At the HSE06 hybrid DFT level, tetragonal CuAgIn12Bi2 in I4/mmm shows a calculated bandgap energy of 0.00 eV.